[r2SCAN] Si dangling bond back-bonded to three Si atoms near the HfO2/Si(001) interface, 0.7 Å into the Si from interface 2, the lower (001) face of Si against HfO2, total charge 0, reaction: Si• + HF → Si-F + H (remark: one path at one site in one model; the released atom ends up bonded, not free; more than one step, with one saddle converged; the reactants have a lower arrangement; a carrier stays in the bands, so the reacting atoms have another charge; only H's modes are counted; not checked against measurements): zero-point vibrational energy (ZPVE) correction to the forward barrier height, with H = -0.137 eV, change in forward barrier height due to zero-point energy, deuterated = -0.097 eV, ZPE correction to the reverse activation energy (H) = -0.081 eV, zero-point correction to the reverse barrier with deuterium = -0.057 eV, ZPE correction to the reaction energy (H) = -0.056 eV, zero-point energy correction to the reaction energy, with deuterium = -0.039 eV
[rev-vdW-DF2] the reaction MoI4* + SiI3* → MoI3* + SiI4* on Si-terminated Mo5Si3(110) (remark: close to its periodic image, so may depend on the cell's size; the saddle is only one stage's, and another may be higher; a much lower path may exist; DFT didn't follow the whole path): E_ZPE(TS) − E_ZPE(IS) = 0.00 eV